Computed values

Bi6O8S (R-3) by SevenNet-l3i5 (machine-learned potential) -> E_form -1.1 eV/atom
GaBiTe2 (R-3m) by LDA -> E_form -0.2 eV/atom
LaRuIrAsP (C2221) by LDA (remark: doubtful: it includes the strain energy of another functional's geometry) -> E_form -0.9 eV/atom
Ta2CoSi2 (P4/mbm) by r2SCAN -> E_form -0.4 eV/atom